Within RPBE-D3//r2SCAN+rVV10, MeCHO adsorbed on bare α-MoO3(010) (coverage 0.77 × 10¹⁴ cm⁻², molecular state) (remark: at best metastable, as a reacted form is lower in r2SCAN+rVV10) is found to have an adsorption energy (negative if bound) of -0.29 eV.
pyrrole adsorbed on TiN(111), with a full layer of O in the places of the next N (coverage 1.08 × 10¹⁴ cm⁻², molecular state) was studied in rev-vdW-DF2 (remark: not checked against measurements; an idealized termination; a bond of the surface opens), where its adsorption energy (negative if bound) equals -0.49 eV.
CH₄ adsorbed on the Mo(110) surface precovered with 5.3 × 10^14 CH₃/cm² (slab cell with a surface area of 1.12 nm²) was studied in optB88-vdW//rev-vdW-DF2 (remark: the same calculation in rev-vdW-DF2 missed its lab check on clean surfaces), where its adsorption energy E_ads (negative = bound) equals -0.18 eV and its shift in adsorption energy vs. the clean surface (positive if weaker) equals -0.02 eV.
Within r2SCAN+rVV10, Co(CO)3(NO) adsorbed on bare Ir(111) (coverage 0.98 per nm², intact) (remark: this method missed its lab check; at best metastable, as a reacted form is lower in r2SCAN+rVV10) is found to have an adsorption energy (negative if bound) of -3.69 eV.
Within rev-vdW-DF2, CH₃OH on EtCp-precovered Ru(0001) (1.9 EtCp/nm²) (slab cell with a surface area of 1.59 nm²) (remark: this method missed its lab check on clean surfaces) is found to have an adsorption energy E_ads (negative = bound) of -0.55 eV.
chlorine atom bound to the bare aluminum(111) surface (coverage of 0.91 nm⁻²) was studied in r2SCAN+rVV10 (remark: this method missed its lab check), where its adsorption energy (negative if bound) equals -3.62 eV and its energy of adsorption from half an isolated Cl₂ molecule equals -2.31 eV.
SiHF₃_ads on rhodium (111) was studied in r2SCAN+rVV10//rev-vdW-DF2 (remark: the same calculation in rev-vdW-DF2 missed its lab check; some starts fell apart, so it may be short-lived; the slab's lower magnetic state isn't used), where its adsorption energy E_ads (negative = bound) equals -0.34 eV and its ΔE_form with HF, SiH₄ and H₂ gases as the energy reference equals -4.50 eV.
SiH₄ on GaN(10-10) with full OH coverage of the top Ga atoms and full H coverage of the top N atoms (one per atom) (coverage 1.01 × 10¹⁴ cm⁻², molecular state) was studied in r2SCAN+rVV10 (remark: not checked against measurements), where its adsorption energy (negative if bound) equals -0.33 eV.
CH₃Cl adsorbed on the (010) surface of NiSi with mixed Ni/Si termination (lattice parameters b < a < c) was studied in RPBE//rev-vdW-DF2 (remark: the same calculation in rev-vdW-DF2 missed its lab check), where its adsorption energy E_ads (negative = bound) equals 0.15 eV and its ΔE_form with CH₄, HCl and H₂ gases as the energy reference equals 1.08 eV.
SF₆ adsorbed on the bare (110) facet of Ta (coverage 0.81 × 10¹⁴ cm⁻², molecular state) was studied in r2SCAN+rVV10 (remark: this method missed its lab check; at best metastable, as a reacted form is lower in r2SCAN+rVV10), where its adsorption energy (negative if bound) equals -0.23 eV.
adsorbed Si(NCO)₄ on hydroxylated alpha-Al₂O₃(0001), 15.3 bridging OH/nm² (coverage 0.73 × 10¹⁴ cm⁻², molecular state) was studied in ωB97M-V//r2SCAN+rVV10 (remark: not checked against measurements), where its adsorption energy (negative if bound) equals -1.03 eV.
XeF₂ on the clean rutile SnO₂(110) surface (coverage 0.78 × 10¹⁴ cm⁻², molecular state) was studied in r2SCAN+rVV10 (remark: not checked against measurements; depends on the slab's thickness; at best metastable, as a reacted form is lower in r2SCAN+rVV10), where its adsorption energy (negative if bound) equals -1.27 eV.
SiH₄-adsorbed α-cristobalite SiO₂ (101) surface, 4.9 single silanol groups/nm² (coverage 0.61 × 10¹⁴ cm⁻², molecular state) was studied in HSE06-D3//r2SCAN+rVV10 (remark: the same calculation in r2SCAN+rVV10 missed its lab check), where its adsorption energy (negative if bound) equals -0.27 eV.
CH4 adsorbed on fluorinated bixbyite Y2O3(111), with 3.1 bridging F per nm² (coverage 0.52 per nm², intact) was studied in RPBE-D3//r2SCAN+rVV10 (remark: not checked against measurements), where its adsorption energy (negative if bound) equals -0.34 eV.
Within r2SCAN+rVV10//rev-vdW-DF2, atomically adsorbed chlorine on the silicon-terminated (210) face of HfSi (indexed with b < c < a) (remark: the same calculation in rev-vdW-DF2 missed its lab check) is found to have an adsorption energy E_ads (negative = bound) of -4.10 eV and a ΔEf [HCl(g)/H₂(g) reference] of -1.83 eV.
Within r2SCAN+rVV10//rev-vdW-DF2, adsorbed SiHF₃ on Si-terminated C54-TiSi₂(111) (remark: the same calculation in rev-vdW-DF2 missed its lab check; a pose with a barely broken bond is lower; some starts fell apart, so it may be short-lived) is found to have an adsorption energy E_ads (negative = bound) of -0.21 eV and a ΔE_form with HF, SiH₄ and H₂ gases as the energy reference of -4.36 eV.